Relaxed structures from a DFT study of CHCC(O)CHCHCC adsorbed on Rh(100)

They can include metastable forms and reference structures, such as a clean host or a free molecule. Learned potentials proposed many of the starting structures, and made any amorphous part.

A slab (C7H3ORh80), relaxed in rev-vdW-DF2 with the first 48 atoms held:
91
Lattice="10.7803 0 0 0 10.7803 0 0 0 25" pbc="T T F"
Rh 0 0 6
Rh 2.695 0 6
Rh 5.39 0 6
Rh 8.085 0 6
Rh 0 2.695 6
Rh 2.695 2.695 6
Rh 5.39 2.695 6
Rh 8.085 2.695 6
Rh 0 5.39 6
Rh 2.695 5.39 6
Rh 5.39 5.39 6
Rh 8.085 5.39 6
Rh 0 8.085 6
Rh 2.695 8.085 6
Rh 5.39 8.085 6
Rh 8.085 8.085 6
Rh 1.347 1.347 7.906
Rh 4.043 1.347 7.906
Rh 6.738 1.347 7.906
Rh 9.433 1.347 7.906
Rh 1.347 4.043 7.906
Rh 4.043 4.043 7.906
Rh 6.738 4.043 7.906
Rh 9.433 4.043 7.906
Rh 1.347 6.738 7.906
Rh 4.043 6.738 7.906
Rh 6.738 6.738 7.906
Rh 9.433 6.738 7.906
Rh 1.347 9.433 7.906
Rh 4.043 9.433 7.906
Rh 6.738 9.433 7.906
Rh 9.433 9.433 7.906
Rh 0 0 9.811
Rh 2.695 0 9.811
Rh 5.39 0 9.811
Rh 8.085 0 9.811
Rh 0 2.695 9.811
Rh 2.695 2.695 9.811
Rh 5.39 2.695 9.811
Rh 8.085 2.695 9.811
Rh 0 5.39 9.811
Rh 2.695 5.39 9.811
Rh 5.39 5.39 9.811
Rh 8.085 5.39 9.811
Rh 0 8.085 9.811
Rh 2.695 8.085 9.811
Rh 5.39 8.085 9.811
Rh 8.085 8.085 9.811
Rh 6.738 1.343 11.714
Rh 9.43 1.348 11.74
Rh 1.343 1.351 11.733
Rh 4.037 1.356 11.725
Rh 1.338 4.037 11.735
Rh 6.736 4.046 11.733
Rh 9.436 4.037 11.729
Rh 4.036 4.055 11.711
Rh 1.364 6.734 11.723
Rh 6.717 6.727 11.728
Rh 9.447 6.722 11.712
Rh 1.348 9.433 11.739
Rh 4.046 9.428 11.741
Rh 6.733 9.419 11.72
Rh 9.443 9.441 11.716
Rh 4.054 6.753 11.754
Rh 2.674 0.008 13.542
Rh 2.695 5.39 13.548
Rh 8.094 5.385 13.539
Rh 8.114 8.036 13.517
Rh 0 2.682 13.56
Rh 2.687 2.702 13.55
Rh 0.008 5.392 13.55
Rh 5.378 5.397 13.558
Rh 0.018 8.085 13.621
Rh 2.708 8.077 13.564
Rh 5.29 10.765 13.622
Rh 5.36 2.739 13.651
Rh 8.086 2.697 13.658
Rh 5.457 8.114 13.7
Rh 8.132 10.75 13.747
Rh 10.779 10.737 13.658
C 6.697 1.716 14.668
C 8.696 9.256 15.042
C 6.698 0.408 15.113
C 10.107 9.392 15.092
C 6.247 8.791 15.685
C 5.844 10.199 15.677
C 7.724 8.542 15.928
H 10.658 9.386 16.046
H 5.64 8.15 16.339
H 5.024 10.511 16.335
O 8.096 7.753 16.798

A slab (C7H3ORh80), relaxed in rev-vdW-DF2 with the first 48 atoms held:
91
Lattice="10.7803 0 0 0 10.7803 0 0 0 25" pbc="T T F"
Rh 0 0 6
Rh 2.695 0 6
Rh 5.39 0 6
Rh 8.085 0 6
Rh 0 2.695 6
Rh 2.695 2.695 6
Rh 5.39 2.695 6
Rh 8.085 2.695 6
Rh 0 5.39 6
Rh 2.695 5.39 6
Rh 5.39 5.39 6
Rh 8.085 5.39 6
Rh 0 8.085 6
Rh 2.695 8.085 6
Rh 5.39 8.085 6
Rh 8.085 8.085 6
Rh 1.347 1.347 7.906
Rh 4.043 1.347 7.906
Rh 6.738 1.347 7.906
Rh 9.433 1.347 7.906
Rh 1.347 4.043 7.906
Rh 4.043 4.043 7.906
Rh 6.738 4.043 7.906
Rh 9.433 4.043 7.906
Rh 1.347 6.738 7.906
Rh 4.043 6.738 7.906
Rh 6.738 6.738 7.906
Rh 9.433 6.738 7.906
Rh 1.347 9.433 7.906
Rh 4.043 9.433 7.906
Rh 6.738 9.433 7.906
Rh 9.433 9.433 7.906
Rh 0 0 9.811
Rh 2.695 0 9.811
Rh 5.39 0 9.811
Rh 8.085 0 9.811
Rh 0 2.695 9.811
Rh 2.695 2.695 9.811
Rh 5.39 2.695 9.811
Rh 8.085 2.695 9.811
Rh 0 5.39 9.811
Rh 2.695 5.39 9.811
Rh 5.39 5.39 9.811
Rh 8.085 5.39 9.811
Rh 0 8.085 9.811
Rh 2.695 8.085 9.811
Rh 5.39 8.085 9.811
Rh 8.085 8.085 9.811
Rh 1.341 1.347 11.728
Rh 9.431 1.348 11.731
Rh 4.046 1.35 11.732
Rh 6.733 1.351 11.741
Rh 1.335 4.045 11.727
Rh 4.028 4.037 11.736
Rh 6.727 4.037 11.711
Rh 9.433 4.04 11.732
Rh 1.349 6.735 11.726
Rh 4.051 6.729 11.736
Rh 6.75 6.741 11.724
Rh 9.441 6.748 11.706
Rh 1.342 9.427 11.717
Rh 4.048 9.426 11.734
Rh 6.743 9.429 11.729
Rh 9.428 9.444 11.734
Rh 10.778 2.691 13.549
Rh 0.003 5.402 13.547
Rh 0.002 8.087 13.547
Rh 2.691 8.069 13.546
Rh 5.396 8.07 13.547
Rh 8.092 8.095 13.548
Rh 10.778 10.776 13.549
Rh 8.075 0.002 13.553
Rh 2.673 2.686 13.6
Rh 8.068 2.706 13.639
Rh 2.674 5.399 13.55
Rh 5.369 5.394 13.629
Rh 8.124 5.43 13.632
Rh 2.691 10.759 13.613
Rh 5.372 10.774 13.622
Rh 5.319 2.663 13.833
C 7.002 4.12 14.59
C 4.039 0.543 15.067
C 3.858 1.955 15.137
C 5.779 4.067 15.227
H 4.053 10.718 15.988
C 3.417 2.571 16.439
C 5.164 4.385 16.474
C 4.065 3.767 16.981
H 5.621 5.208 17.036
O 2.515 2.01 17.068
H 3.646 4.107 17.93

A slab (C7H3ORh80), relaxed in rev-vdW-DF2 with the first 48 atoms held:
91
Lattice="10.7803 0 0 0 10.7803 0 0 0 25" pbc="T T F"
Rh 0 0 6
Rh 2.695 0 6
Rh 5.39 0 6
Rh 8.085 0 6
Rh 0 2.695 6
Rh 2.695 2.695 6
Rh 5.39 2.695 6
Rh 8.085 2.695 6
Rh 0 5.39 6
Rh 2.695 5.39 6
Rh 5.39 5.39 6
Rh 8.085 5.39 6
Rh 0 8.085 6
Rh 2.695 8.085 6
Rh 5.39 8.085 6
Rh 8.085 8.085 6
Rh 1.347 1.347 7.906
Rh 4.043 1.347 7.906
Rh 6.738 1.347 7.906
Rh 9.433 1.347 7.906
Rh 1.347 4.043 7.906
Rh 4.043 4.043 7.906
Rh 6.738 4.043 7.906
Rh 9.433 4.043 7.906
Rh 1.347 6.738 7.906
Rh 4.043 6.738 7.906
Rh 6.738 6.738 7.906
Rh 9.433 6.738 7.906
Rh 1.347 9.433 7.906
Rh 4.043 9.433 7.906
Rh 6.738 9.433 7.906
Rh 9.433 9.433 7.906
Rh 0 0 9.811
Rh 2.695 0 9.811
Rh 5.39 0 9.811
Rh 8.085 0 9.811
Rh 0 2.695 9.811
Rh 2.695 2.695 9.811
Rh 5.39 2.695 9.811
Rh 8.085 2.695 9.811
Rh 0 5.39 9.811
Rh 2.695 5.39 9.811
Rh 5.39 5.39 9.811
Rh 8.085 5.39 9.811
Rh 0 8.085 9.811
Rh 2.695 8.085 9.811
Rh 5.39 8.085 9.811
Rh 8.085 8.085 9.811
Rh 4.064 1.336 11.746
Rh 6.745 1.345 11.734
Rh 9.422 1.342 11.739
Rh 1.357 1.351 11.727
Rh 1.336 4.031 11.715
Rh 4.033 4.032 11.717
Rh 6.737 4.048 11.71
Rh 9.437 4.058 11.715
Rh 1.338 6.728 11.723
Rh 4.025 6.735 11.702
Rh 6.74 6.738 11.726
Rh 1.363 9.428 11.728
Rh 6.751 9.43 11.735
Rh 9.447 9.435 11.73
Rh 4.043 9.452 11.727
Rh 9.417 6.767 11.756
Rh 0.035 0.008 13.54
Rh 2.687 0.009 13.545
Rh 2.691 2.693 13.547
Rh 10.775 2.709 13.548
Rh 8.081 5.403 13.548
Rh 10.763 5.385 13.549
Rh 5.397 2.724 13.612
Rh 8.076 2.776 13.623
Rh 2.641 5.343 13.646
Rh 5.36 5.382 13.637
Rh 0.022 8.093 13.55
Rh 5.455 8.073 13.581
Rh 8.102 8.067 13.619
Rh 8.199 0.095 13.679
Rh 2.655 8.123 13.681
Rh 5.359 10.754 13.744
C 3.946 6.395 14.631
C 6.808 0.861 14.992
C 6.732 2.252 15.107
C 4.021 7.694 15.126
O 7.704 9.543 15.371
C 6.629 10.319 15.556
C 5.145 8.358 15.7
C 5.296 9.808 15.754
H 6.71 2.785 16.066
H 5.883 7.747 16.235
H 4.524 10.45 16.192

A slab (C7H3ORh80), relaxed in rev-vdW-DF2 with the first 48 atoms held:
91
Lattice="10.7803 0 0 0 10.7803 0 0 0 25" pbc="T T F"
Rh 0 0 6
Rh 2.695 0 6
Rh 5.39 0 6
Rh 8.085 0 6
Rh 0 2.695 6
Rh 2.695 2.695 6
Rh 5.39 2.695 6
Rh 8.085 2.695 6
Rh 0 5.39 6
Rh 2.695 5.39 6
Rh 5.39 5.39 6
Rh 8.085 5.39 6
Rh 0 8.085 6
Rh 2.695 8.085 6
Rh 5.39 8.085 6
Rh 8.085 8.085 6
Rh 1.347 1.347 7.906
Rh 4.043 1.347 7.906
Rh 6.738 1.347 7.906
Rh 9.433 1.347 7.906
Rh 1.347 4.043 7.906
Rh 4.043 4.043 7.906
Rh 6.738 4.043 7.906
Rh 9.433 4.043 7.906
Rh 1.347 6.738 7.906
Rh 4.043 6.738 7.906
Rh 6.738 6.738 7.906
Rh 9.433 6.738 7.906
Rh 1.347 9.433 7.906
Rh 4.043 9.433 7.906
Rh 6.738 9.433 7.906
Rh 9.433 9.433 7.906
Rh 0 0 9.811
Rh 2.695 0 9.811
Rh 5.39 0 9.811
Rh 8.085 0 9.811
Rh 0 2.695 9.811
Rh 2.695 2.695 9.811
Rh 5.39 2.695 9.811
Rh 8.085 2.695 9.811
Rh 0 5.39 9.811
Rh 2.695 5.39 9.811
Rh 5.39 5.39 9.811
Rh 8.085 5.39 9.811
Rh 0 8.085 9.811
Rh 2.695 8.085 9.811
Rh 5.39 8.085 9.811
Rh 8.085 8.085 9.811
Rh 4.037 1.345 11.722
Rh 1.339 1.35 11.735
Rh 6.744 1.35 11.738
Rh 1.36 4.037 11.732
Rh 4.055 4.047 11.736
Rh 6.738 4.021 11.744
Rh 9.434 4.038 11.733
Rh 1.354 6.739 11.728
Rh 4.042 6.742 11.726
Rh 6.739 6.722 11.713
Rh 9.442 6.743 11.726
Rh 1.344 9.437 11.73
Rh 4.032 9.431 11.708
Rh 6.738 9.431 11.715
Rh 9.438 9.434 11.711
Rh 9.42 1.36 11.751
Rh 0.047 5.389 13.539
Rh 2.715 5.388 13.549
Rh 2.688 8.093 13.55
Rh 10.776 8.095 13.549
Rh 2.692 10.774 13.546
Rh 10.767 10.772 13.55
Rh 0.003 2.695 13.559
Rh 2.704 2.692 13.552
Rh 5.381 2.664 13.603
Rh 8.222 5.372 13.626
Rh 5.351 8.094 13.629
Rh 8.08 8.087 13.634
Rh 5.359 10.742 13.607
Rh 8.088 10.755 13.613
Rh 5.363 5.352 13.675
Rh 8.092 2.707 13.804
C 6.675 7.056 14.624
C 6.597 1.809 15.03
C 6.724 0.406 15.07
C 6.753 5.759 15.112
C 7.832 5.054 15.732
C 7.9 3.607 15.809
H 6.755 10.616 16.01
C 6.659 2.795 16.135
H 8.552 5.646 16.311
H 8.778 3.23 16.353
O 5.912 2.955 17.078

A slab (C7H3ORh80), relaxed in rev-vdW-DF2 with the first 48 atoms held:
91
Lattice="10.7803 0 0 0 10.7803 0 0 0 25" pbc="T T F"
Rh 0 0 6
Rh 2.695 0 6
Rh 5.39 0 6
Rh 8.085 0 6
Rh 0 2.695 6
Rh 2.695 2.695 6
Rh 5.39 2.695 6
Rh 8.085 2.695 6
Rh 0 5.39 6
Rh 2.695 5.39 6
Rh 5.39 5.39 6
Rh 8.085 5.39 6
Rh 0 8.085 6
Rh 2.695 8.085 6
Rh 5.39 8.085 6
Rh 8.085 8.085 6
Rh 1.347 1.347 7.906
Rh 4.043 1.347 7.906
Rh 6.738 1.347 7.906
Rh 9.433 1.347 7.906
Rh 1.347 4.043 7.906
Rh 4.043 4.043 7.906
Rh 6.738 4.043 7.906
Rh 9.433 4.043 7.906
Rh 1.347 6.738 7.906
Rh 4.043 6.738 7.906
Rh 6.738 6.738 7.906
Rh 9.433 6.738 7.906
Rh 1.347 9.433 7.906
Rh 4.043 9.433 7.906
Rh 6.738 9.433 7.906
Rh 9.433 9.433 7.906
Rh 0 0 9.811
Rh 2.695 0 9.811
Rh 5.39 0 9.811
Rh 8.085 0 9.811
Rh 0 2.695 9.811
Rh 2.695 2.695 9.811
Rh 5.39 2.695 9.811
Rh 8.085 2.695 9.811
Rh 0 5.39 9.811
Rh 2.695 5.39 9.811
Rh 5.39 5.39 9.811
Rh 8.085 5.39 9.811
Rh 0 8.085 9.811
Rh 2.695 8.085 9.811
Rh 5.39 8.085 9.811
Rh 8.085 8.085 9.811
Rh 1.343 1.334 11.701
Rh 6.752 1.349 11.713
Rh 4.05 1.363 11.72
Rh 9.443 1.353 11.731
Rh 1.365 4.028 11.724
Rh 4.053 4.074 11.729
Rh 9.42 4.053 11.724
Rh 1.344 6.74 11.736
Rh 6.733 6.725 11.735
Rh 9.428 6.74 11.733
Rh 1.341 9.423 11.726
Rh 4.041 9.428 11.719
Rh 6.748 9.408 11.702
Rh 9.436 9.421 11.731
Rh 6.71 4.021 11.775
Rh 4.035 6.752 11.752
Rh 8.098 10.772 13.539
Rh 10.758 10.764 13.541
Rh 2.616 0.009 13.588
Rh 2.698 2.713 13.643
Rh 5.428 2.661 13.614
Rh 8.096 2.684 13.553
Rh 10.758 2.659 13.64
Rh 2.663 5.408 13.649
Rh 5.391 5.405 13.569
Rh 8.072 5.397 13.558
Rh 10.757 5.403 13.645
Rh 0.001 8.077 13.557
Rh 8.07 8.079 13.554
Rh 5.499 10.754 13.563
Rh 2.729 8.126 13.657
Rh 5.352 8.108 13.669
C 1.264 4.228 14.645
C 4.123 10.427 14.975
C 4.038 9 15.067
O 4.053 2.068 15.184
C 1.377 2.969 15.194
C 3.467 0.856 15.435
H 4 8.492 16.046
C 2.272 0.941 16.281
C 1.41 2.021 16.262
H 2.098 0.13 16.992
H 0.633 2.1 17.029
